Simulation summary

| compound | system | method | remark | point-defect segregation energy from bulk TiSi<sub>2</sub> (negative if exothermic) [eV] |
|---|---|---|---|---|
| diffusion of the Si self-interstitial along the coincidence interface of C54 TiSi2(001) with bcc Ta(110) | matched at 6:15 surface cells, rotated by 10.7°, Ta strained by 1.6% and 0.2%, with a the shortest axis and c the longest | RPBE | the same calculation in r2SCAN missed its lab check; an idealized interface; metastable, as the host can rebuild around the defect | -1.81 |